Simulation summary

PbFCl-type HoSF (100) surface, 3.7 Å film / HSE12s / theoretical band gap 4.37 eV
La2IrGe3 (space group Fmmm, #69), substitutional manganese impurity at the iridium site (Mn_Ir), 1 in 4 / PBEsol / density of states within about 0.4 eV of the Fermi energy 0.545 states/eV per atom / spin polarization near the Fermi level -13.35 % / net spin magnetic moment per cell 2.689 Bohr magnetons / maximum local spin moment 2.814 Bohr magnetons
Mg2La3Ag (space group P4/mmm, #123), substitutional copper impurity at the silver site (Cu_Ag), 1 in 4 / WC / density of states within about 0.4 eV of the Fermi energy 1.051 states/eV per atom
HfTi5Zr2O2 (space group I4/mmm) / r2SCAN / cell volume per atom 15.8 A^3/atom
HfSiC2 (space group P3m1, #156), neutral carbon monovacancy (V_C) (site 3 of 8), 48-atom cell, from the pure elements / r2SCAN+SOC (remark: doubtful: it includes the strain energy of another functional's geometry) / formation enthalpy 3.46 eV
TaCrAlC (space group P-6m2, #187), neutral interstitial aluminum (Al_i), 32-atom cell / r2SCAN / density of states within about 0.4 eV of the Fermi energy 0.445 states/eV per atom / spin polarization near the Fermi level 14.14 % / maximum local spin moment 1.931 Bohr magnetons
InAuSb2 (space group P3m1, #156) / r2SCAN / density of states within about 0.2 eV of the Fermi energy 0.541 states/eV per atom / mean carrier speed at the Fermi energy 6.417 10⁵ m/s
MgNiSi (space group P4/nmm, #129), neutral nickel-on-magnesium antisite defect (Ni_Mg), 48-atom cell, from the pure elements / r2SCAN+rVV10 / formation enthalpy 1.01 eV
KTlSe2 (space group I4/mcm, #140) / PBEsol / E_form -0.64 eV/atom
Sc2SbS (11-20) surface (space group R3m, #160), 5.6 Å film / r2SCAN+SOC / surface energy 1.01 J/m^2
SnS (100) surface (space group I4/m, #87), 11.1 Å film / HSE06 / theoretical band gap 1.92 eV; vs experimental value: bulk SnS (Pnma): band gap 1.08 eV (300 K, optical absorption)
CsCrTe2 (11-20) surface (space group R-3m, #166), 8.3 Å film / HSE06 / theoretical band gap 0.50 eV
CaMn2NAs (space group Cmcm, #63), neutral boron in an interstitial position (B_i), 30-atom cell, from the pure elements / r2SCAN / formation enthalpy 2.57 eV
ZrNb2Mo2 (space group Cmcm), (001) surface, 9.3 Å film / HSE06 / density of states within about 0.2 eV of the Fermi energy 0.923 states/eV per atom
Ag2ZnGeTe4 (space group I-42m, #121), substitutional bismuth impurity at the tellurium site (Bi_Te), 1 in 16 / PET-MAD-S 1.6 (machine-learned potential) / substitution energy E_sub 1.07 eV
Ca2IrRhO6 (space group C2/m) / r2SCAN-L (remark: doubtful: it includes the strain energy of another functional's geometry) / CaIrO3–CaRhO3 mixing energy (Cmcm endmembers as reference) -0.973 meV atom⁻¹
Mg4In3Ga2 (space group C2/m), neutral In vacancy (next to 3 Ga, 2 In and 7 Mg), 36-atom cell, from the pure elements / PBEsol / formation enthalpy 0.78 eV
Ni7Cu2 (10-10) surface (space group P-62m, #189), 17.6 Å film / MACE-MPA-0 (machine-learned potential) / surface energy 1.97 J/m^2
MgZrGa6 (space group P4/mmm, #123), substitutional mercury impurity at the gallium site (Hg_Ga) (site 2 of 2), 1 in 24 / HSE06 / substitution energy E_sub 0.40 eV
PtTe (space group R-3m), I substituting for Te, 1 in 26 / optB86b-vdW / density of states within about 0.4 eV of the Fermi energy 0.441 states/eV per atom
ordered In0.6Al0.4P (space group C2, #5) / r2SCAN (remark: doubtful) / electron effective mass m* 0.36 m₀
Rb9BaCu2Sb4 (space group P1), middle pair / MS0 (remark: doubtful: it includes the strain energy of another functional's geometry) / defect pairing energy (negative when pairing is favourable) -0.885 eV
CoAgCu4 (space group P4mm), (110) surface, 5.5 Å film / r2SCAN / density of states within about 0.2 eV of the Fermi energy 0.381 states/eV per atom / maximum local spin moment 1.999 Bohr magnetons
MnSe (space group R-3m), neutral Se-on-Mn antisite (7-fold site), 24-atom cell, Se-rich / r2SCAN (remark: not the ground state; doubtful: it includes the strain energy of another functional's geometry) / formation enthalpy 2.02 eV
ordered Cd0.4Hg0.6S0.6Se0.4 (space group Imm2, #44) / Stillinger-Weber (force field) / cell volume per atom 26.1 A^3/atom
BiInTe3 (space group P-1, #2), neutral bismuth monovacancy (V_Bi), 30-atom cell / rVV10 / theoretical maximum bandgap in the neighbourhood of the Fermi energy 0.329 eV / theoretical electronic gap between occupied and empty levels 0.000 eV
Ca2W2N5 (110) surface (space group C2/m, #12), 14.0 Å film / HSE06 / electron affinity χ 1.53 eV
CrSeI (space group Pmmn, #59), sheet, 3 layers / HSE06 / ionization energy 6.03 eV
CoPt2Ni2Si4 (11-20) surface (space group P3m1, #156), 7.8 Å film / r2SCAN+rVV10 / surface energy 1.90 J/m^2
Na3BrI2 (110) surface (space group I4/mmm, #139), 12.6 Å film / BLYP (remark: doubtful: it includes the strain energy of another functional's geometry) / surface energy 0.02 J/m^2
VMo (space group Fd-3m), neutral Mo vacancy, 32-atom cell, V-rich / r2SCAN+D3(BJ) / formation enthalpy 3.81 eV
MgCoGa2 (space group P21/c), (010) surface, 3.6 Å film / r2SCAN / surface energy 1.27 J/m^2